Calculations on silicon replacing indium paired with a phosphorus antisite on the indium site in cubic InP in No. 216 (ground-state configuration in each charge state) with DD-r2SCAN yield a relaxation volume in charge state +1 with the Fermi level at the valence band maximum of -24.8 Å³, a relaxation volume in charge state +1 with the Fermi level at the conduction band minimum of -10.8 Å³, a lower bound over defect orientations of the formation energy change per unit tensile biaxial strain in the (001) plane, charge +1, Fermi level at VBM of 13 meV/%, an upper bound over defect orientations of the formation energy change per unit tensile biaxial strain in the (001) plane, charge +1, Fermi level at VBM of 144 meV/%, a lowest slope of formation energy vs. tensile strain among defect orientations, uniaxial stress along [110], charge +1, Fermi level at the valence band maximum of -85 meV/% and an upper limit over orientations of the formation energy vs. tensile strain slope, uniaxial stress along [110], charge +1, Fermi energy at the valence band edge of 108 meV/%.
Calculations on La on Hf's site next to Mg on Hf's site in HfO2 in Pca21 (in its lowest form at each charge) with DD-r2SCAN (remark: not checked against measurements) yield a relaxation volume in charge state -1 with the Fermi level at the valence band maximum of 11.6 Å³, a relaxation volume in charge state -1 with the Fermi level at the conduction band minimum of 9.8 Å³, a biaxial strain coefficient of the formation energy ((001) plane, tensile strain positive) in charge state -1, Fermi energy at the valence-band maximum of -171 meV/% and a strain coefficient of the formation energy for uniaxial stress along [100], tension positive, charge state q = -1, E$_{F}$ = VBM of -48 meV/%.
With DD-r2SCAN, we obtain for a nitrogen-site vacancy paired with titanium replacing silicon in β-Si$_{3}$N$_{4}$ in No. 176 (ground-state configuration in each charge state) (remark: not checked against measurements) a relaxation volume in charge state -1 with the Fermi level at the valence band maximum of 3.3 Å³, a relaxation volume in charge state -1 with the Fermi level at the conduction band minimum of 1.0 Å³, a biaxial strain coefficient of the formation energy ((001) plane, tensile strain positive) in charge state -1, Fermi energy at the valence-band maximum of -68 meV/%, a lowest slope of formation energy vs. tensile strain among defect orientations, uniaxial stress along [100], charge -1, Fermi level at the valence band maximum of -89 meV/% and an upper limit over orientations of the formation energy vs. tensile strain slope, uniaxial stress along [100], charge -1, Fermi energy at the valence band edge of 21 meV/%.
Calculations on La on Zr's site next to P on Si's site in ZrSiO4 in I41/amd (in its lowest form at each charge) with r2SCAN (remark: not checked against measurements) yield a relaxation volume in charge state 0 of 15.6 Å³, a biaxial strain coefficient of the formation energy, (001) plane, tensile strain positive, charge state q = 0 of -334 meV/%, a rate of change of the formation energy with uniaxial-stress tensile strain along [100], q = 0, lowest value over orientations of -161 meV/% and a dE_f/dε for uniaxial stress ∥ [100] (ε > 0 in tension, q = 0, max. over orientations) of -158 meV/%.
With HSE06, we obtain for an oxygen self-interstitial paired with aluminum replacing yttrium in C-type Y$_{2}$O$_{3}$ (ground-state configuration in each charge state) (remark: not checked against measurements) a relaxation volume in charge state 0 of -6.9 Å³, a minimum dE_f/dε over defect orientations for biaxial tensile strain in the (001) plane, charge state 0 of 40 meV/%, an upper bound over defect orientations of the formation energy change per unit tensile biaxial strain in the (001) plane, defect charge 0 of 80 meV/%, a rate of change of the formation energy with uniaxial-stress tensile strain along [110], q = 0, lowest value over orientations of -3 meV/% and a dE_f/dε for uniaxial stress ∥ [110] (ε > 0 in tension, q = 0, max. over orientations) of 53 meV/%.
With HSE06, we obtain for a substitutional zinc atom paired with a substitutional selenium atom in diamond cubic Si in No. 227 (ground-state configuration in each charge state) a relaxation volume in charge state +1 with the Fermi level at the valence band maximum of 7.5 Å³, a relaxation volume in charge state +1 with the Fermi level at the conduction band minimum of 4.7 Å³, a lower bound over defect orientations of the formation energy change per unit tensile biaxial strain in the (001) plane, charge +1, Fermi level at VBM of -89 meV/%, an upper bound over defect orientations of the formation energy change per unit tensile biaxial strain in the (001) plane, charge +1, Fermi level at VBM of -42 meV/%, a lowest slope of formation energy vs. tensile strain among defect orientations, uniaxial stress along [110], charge +1, Fermi level at the valence band maximum of -59 meV/% and an upper limit over orientations of the formation energy vs. tensile strain slope, uniaxial stress along [110], charge +1, Fermi energy at the valence band edge of 4 meV/%.
Calculations on nitrogen replacing oxygen paired with boron replacing silicon in α-quartz SiO$_{2}$ in No. 154 (ground-state configuration in each charge state) with HSE06 (remark: not checked against measurements) yield a relaxation volume in charge state -1 with the Fermi level at the valence band maximum of -12.8 Å³ and a relaxation volume in charge state -1 with the Fermi level at the conduction band minimum of -29.7 Å³.
With r2SCAN, we obtain for chlorine replacing oxygen paired with calcium replacing aluminum in α-Al$_{2}$O$_{3}$ in No. 167 (ground-state configuration in each charge state) (remark: not checked against measurements) a relaxation volume in charge state +2 with the Fermi level at the valence band maximum of 24.3 Å³ and a relaxation volume in charge state +2 with the Fermi level at the conduction band minimum of 40.2 Å³.
With DD-r2SCAN, we obtain for Ag on Zn's site next to Al on Zn's site in zinc-blende ZnS in F-43m (in its lowest form at each charge) (remark: not checked against measurements) a relaxation volume in charge state +1 with the Fermi level at the valence band maximum of 8.7 Å³, a relaxation volume in charge state +1 with the Fermi level at the conduction band minimum of 18.6 Å³, a lower bound over defect orientations of the formation energy change per unit tensile biaxial strain in the (001) plane, charge +1, Fermi level at VBM of -82 meV/%, an upper bound over defect orientations of the formation energy change per unit tensile biaxial strain in the (001) plane, charge +1, Fermi level at VBM of -11 meV/%, a lowest slope of formation energy vs. tensile strain among defect orientations, uniaxial stress along [110], charge +1, Fermi level at the valence band maximum of -49 meV/% and an upper limit over orientations of the formation energy vs. tensile strain slope, uniaxial stress along [110], charge +1, Fermi energy at the valence band edge of 7 meV/%.
Calculations on magnesium replacing aluminum paired with germanium replacing aluminum in w-AlN (ground-state configuration in each charge state) with HSEsol (remark: not checked against measurements) yield a relaxation volume in charge state 0 of 4.8 Å³, a biaxial strain coefficient of the formation energy, (001) plane, tensile strain positive, charge state q = 0 of -100 meV/%, a rate of change of the formation energy with uniaxial-stress tensile strain along [100], q = 0, lowest value over orientations of -40 meV/% and a dE_f/dε for uniaxial stress ∥ [100] (ε > 0 in tension, q = 0, max. over orientations) of -33 meV/%.
With HSE06, we obtain for iridium replacing gallium in zinc-blende GaAs (ground-state configuration in each charge state) (remark: the spin is unsure) a relaxation volume in charge state 0 of -2.6 Å³, a minimum dE_f/dε over defect orientations for biaxial tensile strain in the (001) plane, charge state 0 of -55 meV/%, an upper bound over defect orientations of the formation energy change per unit tensile biaxial strain in the (001) plane, defect charge 0 of 48 meV/%, a rate of change of the formation energy with uniaxial-stress tensile strain along [110], q = 0, lowest value over orientations of -27 meV/% and a dE_f/dε for uniaxial stress ∥ [110] (ε > 0 in tension, q = 0, max. over orientations) of 23 meV/%.
With r2SCAN, we obtain for titanium replacing aluminum in cubic AlAs (ground-state configuration in each charge state) (remark: not checked against measurements) a relaxation volume in charge state 0 of 5.6 Å³, a minimum dE_f/dε over defect orientations for biaxial tensile strain in the (001) plane, charge state 0 of -37 meV/%, an upper bound over defect orientations of the formation energy change per unit tensile biaxial strain in the (001) plane, defect charge 0 of -9 meV/%, a rate of change of the formation energy with uniaxial-stress tensile strain along [110], q = 0, lowest value over orientations of -18 meV/% and a dE_f/dε for uniaxial stress ∥ [110] (ε > 0 in tension, q = 0, max. over orientations) of -4 meV/%.
Calculations on Li on Ga's site next to Sn on Ga's site in β-Ga2O3 in C2/m (in its lowest form at each charge) with HSE06 (remark: not checked against measurements) yield a relaxation volume in charge state -1 with the Fermi level at the valence band maximum of 8.5 Å³, a relaxation volume in charge state -1 with the Fermi level at the conduction band minimum of 1.1 Å³, a biaxial strain coefficient of the formation energy ((001) plane, tensile strain positive) in charge state -1, Fermi energy at the valence-band maximum of -125 meV/% and a strain coefficient of the formation energy for uniaxial stress along [100], tension positive, charge state q = -1, E$_{F}$ = VBM of -30 meV/%.
With r2SCAN, we obtain for gallium replacing silicon paired with boron replacing silicon in 4H-SiC (ground-state configuration in each charge state) (remark: not checked against measurements) a relaxation volume in charge state -1 with the Fermi level at the valence band maximum of -2.1 Å³, a relaxation volume in charge state -1 with the Fermi level at the conduction band minimum of -2.4 Å³, a biaxial strain coefficient of the formation energy ((001) plane, tensile strain positive) in charge state -1, Fermi energy at the valence-band maximum of 112 meV/%, a lowest slope of formation energy vs. tensile strain among defect orientations, uniaxial stress along [100], charge -1, Fermi level at the valence band maximum of 17 meV/% and an upper limit over orientations of the formation energy vs. tensile strain slope, uniaxial stress along [100], charge -1, Fermi energy at the valence band edge of 64 meV/%.
Calculations on nitrogen at an interstitial site in wurtzite BeO in No. 186 (most stable configuration on the diffusion path) with HSE06 (remark: not checked against measurements) yield a relaxation volume in charge state -3 with the Fermi level at the valence band maximum of 24.0 Å³ and a relaxation volume in charge state -3 with the Fermi level at the conduction band minimum of 0.0 Å³.
Calculations on silver at an interstitial site in m-ZrO$_{2}$ (most stable configuration on the diffusion path) with r2SCAN (remark: a rival form or path lies close; not checked against measurements) yield a relaxation volume in charge state +2 with the Fermi level at the valence band maximum of 12.0 Å³ and a relaxation volume in charge state +2 with the Fermi level at the conduction band minimum of 12.3 Å³.